Calculations on HfNiSi2 (Pmn2_1) with AM05 yield a density of states within about 0.2 eV of the Fermi energy of 0.276 states/eV per atom.

Calculations on PdFeCoNi (Pmmm) with WC yield a density of states within about 0.2 eV of the Fermi energy of 0.791 states/eV per atom, a ⟨vF⟩ of 3.293 10⁵ m/s, a spin polarization near EF of -62.69 % and a highest spin magnetic moment among all atomic sites of 2.913 μB.